HfNiCuIn [F-43m, no. 216]; PBEsol; frequency of the lowest Γ-point optical mode (negative values denote imaginary frequencies): 131.6 cm^-1; e-ph coupling constant: 0.276; electronic mean free path at room temperature: 7.420 nm
BaMgF4 [Cmcm, no. 63]; PBEsol; frequency of the lowest Γ-point optical mode (negative values denote imaginary frequencies): -85.51 cm^-1; mean clamped-ion dielectric constant: 2.385; directionally averaged long-wavelength refractive index: 1.544; vs experiment: BaMgF4 (Cmc21): refractive index 1.4674 (single crystal, greatest principal value)
KAsF4 [C2, no. 5], +0.75% isotropic strain within the (001) plane; r2SCAN+D3(BJ)-ATM; frequency of the lowest Γ-point optical mode (negative values denote imaginary frequencies): 97.92 cm^-1; mean clamped-ion dielectric constant: 2.157; directionally averaged long-wavelength refractive index: 1.469
TiV5Al2C4 [P3m1, no. 156]; PET-OMAD-S (machine-learned potential); frequency of the lowest Γ-point optical mode (negative values denote imaginary frequencies): 79.37 cm^-1
Zn5SeTe4 [I-4, no. 82]; r2SCAN; frequency of the lowest Γ-point optical mode (negative values denote imaginary frequencies): 66.39 cm^-1; mean phonon thermal conductivity κ_ph at a temperature of 300 K: 11.71 W m-1 K-1; in-plane (⊥ c) lattice thermal conductivity at room temperature: 11.60 W m-1 K-1; c-axis lattice thermal conductivity at room temperature: 11.95 W m-1 K-1; mean phonon thermal conductivity κ_ph at room temperature, excluding phonon-isotope scattering: 12.09 W m-1 K-1
FeSi [Pm-3m], +2% biaxial strain in the (001) plane; PET-MAD-S 1.6 (machine-learned potential); frequency of the lowest Γ-point optical mode (negative values denote imaginary frequencies): 322.4 cm^-1
TiGaB [P-6m2, no. 187]; optB88-vdW; frequency of the lowest Γ-point optical mode (negative values denote imaginary frequencies): 12.67 cm^-1
Ta3Rh5 [Cmmm, no. 65], +1.6% isotropic strain within the (001) plane; HSE06; frequency of the lowest Γ-point optical mode (negative values denote imaginary frequencies): 104.5 cm^-1